DFT results

CuRh₂F₁₁ [Iba2]
functional: r2SCAN+U+rVV10
nearest neighbours (Rh–F): 1.82 Å
nearest neighbours (Cu–F): 1.89 Å

ScRhIn [P6̄2m]
functional: r²SCAN
energy of formation: -0.76 eV per atom

Ag₂HgMnCl₆ [R3]
functional: r2SCAN+U+rVV10
computed band gap: 1.47 eV

Sr₂BiCmO₆ [P2₁/c]
functional: r²SCAN
mean Bader basin volume (Sr): 17.1 Å³
mean Bader basin volume (Bi): 12.7 Å³
mean Bader basin volume (Cm): 16.8 Å³
mean Bader basin volume (O): 15.1 Å³